Simulation summary

At the HLE17 level, ordered ZrS$_{1.5}$Se$_{0.5}$ (space group Cm) shows a density of states within about 0.2 eV of the Fermi energy of 0.199 states/eV per atom. According to DFT-LDA, V$_{5}$Ru (space group P4/mmm) has a density of states within about 0.2 eV of the Fermi energy of 0.929 states/eV per atom. According to SG4, Nb3Ag4 (space group I4/mmm) has a density of states within about 0.2 eV of the Fermi energy of 0.652 states/eV per atom. According to GGA-PBEsol, Co$_{5}$Cu$_{3}$ (space group R-3m) has a density of states within about 0.2 eV of the Fermi energy of 1.048 states/eV per atom, a spin polarization ratio near the Fermi energy of -71.46 % and a maximum local spin moment of 1.709 μ_B. According to GGA-PBEsol, CSi$_{3}$ (space group P-4m2) has a density of states within about 0.2 eV of the Fermi energy of 0.155 states/eV per atom and an average electron speed at the Fermi level of 4.148 10⁵ m/s. According to GGA-PBEsol, Ta$_{2}$NiAs (space group P2$_{1}$/m) (+2% biaxial strain in the (100) plane) has a density of states within about 0.2 eV of the Fermi energy of 0.545 states/eV per atom, an E$_{strain}$ of 11.56 meV atom⁻¹ and a half-trace of the in-plane stress tensor (compression negative) of 6.184 GPa. At the r2SCAN meta-GGA level, V$_{2}$MoGe$_{2}$ (space group P4/mbm) shows a density of states within about 0.2 eV of the Fermi energy of 0.803 states/eV per atom. At the GGA-PBEsol level, TiNiCu$_{2}$ (space group P2$_{1}$/m) (-0.5% biaxial strain in the (001) plane) shows a density of states within about 0.2 eV of the Fermi energy of 0.684 states/eV per atom, an E$_{strain}$ of 0.585 meV atom⁻¹ and a half-trace of the in-plane stress tensor (compression negative) of -1.489 GPa. At the HSE06 hybrid DFT level, Ni$_{2}$AgCu$_{5}$ (space group C2/m) (-2% biaxial strain in the (010) plane) shows a density of states within about 0.2 eV of the Fermi energy of 0.205 states/eV per atom, a spin polarization ratio near the Fermi energy of -4.58 % and a maximum local spin moment of 0.831 μ_B. At the r2SCAN meta-GGA level, BaScTi$_{2}$O$_{6}$ (space group P4/mmm) (on the lattice of BaLaTi2O6) shows a density of states within about 0.2 eV of the Fermi energy of 0.439 states/eV per atom. According to GGA-PBEsol, rubidium hexafluoroiridate(V) (RbIrF$_{6}$) (space group R-3m) (on the lattice of KIrF6) has a density of states within about 0.2 eV of the Fermi energy of 0.895 states/eV per atom, a spin polarization ratio near the Fermi energy of -100 % and a maximum local spin moment of 1.226 μ_B. At the r2SCAN+D3(BJ) level, W2VS3Se3 (space group Cm) (+1.5% biaxial strain in the (100) plane) shows a density of states within about 0.2 eV of the Fermi energy of 0.363 states/eV per atom, an E$_{strain}$ of 3.191 meV atom⁻¹ and a half-trace of the in-plane stress tensor (compression negative) of 1.856 GPa.